Simulation summary

Q: What does DFT (PBE) give for ordered Al0.5Ga1.5O3 [No. 8]?
A: The formation energy is -2.1 eV per atom.